{"formula": "monoclinic LiCeClF4", "sg": "C2/m", "xc": "r2SCAN meta-GGA", "energy offset between the first and second valence bands [eV]": 0.29}
{"formula": "monoclinic C8H12NO5PS2", "sg": "P21/m", "xc": "r2SCAN+rVV10", "energy offset between the first and second valence bands [eV]": 0.00}
{"formula": "tetragonal CaIn2Te4", "sg": "I-4", "xc": "r2SCAN+rVV10", "energy offset between the first and second valence bands [eV]": 0.09}
{"formula": "trigonal CsPbDyI6", "sg": "P312", "xc": "r2SCAN+rVV10", "energy offset between the first and second valence bands [eV]": 0.30}
{"formula": "triclinic C11H6AgNO4", "sg": "P-1", "xc": "r2SCAN+rVV10", "energy offset between the first and second valence bands [eV]": 0.00}
{"formula": "orthorhombic K2Li3F5", "sg": "Amm2", "xc": "r2SCAN meta-GGA", "energy offset between the first and second valence bands [eV]": 0.00}
{"formula": "Rb2Zn2SnTe4", "sg": "C2/m", "xc": "r2SCAN+rVV10", "energy offset between the first and second valence bands [eV]": 1.02}
{"formula": "orthorhombic cobalt(III) oxide (Co2O3)", "sg": "Pbca", "xc": "r2SCAN+U", "energy offset between the first and second valence bands [eV]": 0.00}
{"formula": "K2Cr2HAsO10", "sg": "P32", "xc": "r2SCAN meta-GGA", "energy offset between the first and second valence bands [eV]": 0.00}
{"formula": "rhombohedral Na2TlInF6", "sg": "R3", "xc": "r2SCAN meta-GGA", "energy offset between the first and second valence bands [eV]": 1.74}
{"formula": "monoclinic C10H4Cl4N2O2", "sg": "C2/c", "xc": "r2SCAN+rVV10", "energy offset between the first and second valence bands [eV]": 0.00}
{"formula": "tetragonal Rb2PoBr2Cl4", "sg": "I4/m", "xc": "r2SCAN+rVV10", "energy offset between the first and second valence bands [eV]": 0.60}
{"formula": "NaLi3Nb4O12", "sg": "Im-3", "xc": "r2SCAN meta-GGA", "energy offset between the first and second valence bands [eV]": 0.00}
{"formula": "cubic Sr2HfSnO6", "sg": "Fm-3m", "xc": "r2SCAN meta-GGA", "energy offset between the first and second valence bands [eV]": 0.00}
{"formula": "orthorhombic Ca3AlN3", "sg": "Cmcm", "xc": "r2SCAN meta-GGA", "energy offset between the first and second valence bands [eV]": 0.20}
{"formula": "tetragonal LaBiCu2O2S2", "sg": "P4mm", "xc": "r2SCAN meta-GGA", "energy offset between the first and second valence bands [eV]": 0.00}
{"formula": "orthorhombic ZnInAlF6", "sg": "Imma", "xc": "r2SCAN meta-GGA", "energy offset between the first and second valence bands [eV]": 0.15}
{"formula": "monoclinic RuTa2(P2O7)3", "sg": "P21/c", "xc": "r2SCAN meta-GGA", "energy offset between the first and second valence bands [eV]": 0.00}
{"formula": "CdScInCl6", "sg": "P312", "xc": "r2SCAN+rVV10", "energy offset between the first and second valence bands [eV]": 1.57}
{"formula": "K4Ge2O[B4O8(OH)]2", "sg": "C2/c", "xc": "r2SCAN meta-GGA", "energy offset between the first and second valence bands [eV]": 0.00}
{"formula": "cubic LaCu3Co4O12", "sg": "Im-3", "xc": "r2SCAN+U", "energy offset between the first and second valence bands [eV]": 0.00}
{"formula": "Na3CuO2", "sg": "Ibam", "xc": "r2SCAN meta-GGA", "energy offset between the first and second valence bands [eV]": 0.44}
{"formula": "monoclinic KTlZn2Cl8", "sg": "C2/m", "xc": "r2SCAN+rVV10", "energy offset between the first and second valence bands [eV]": 0.00}
{"formula": "C34H28N4", "sg": "C2/m", "xc": "r2SCAN+rVV10", "energy offset between the first and second valence bands [eV]": 0.50}